Hf<sub>2</sub>TiTe<sub>6</sub> (space group C2/m) by MS-PBEl → computed band gap 0.0 eV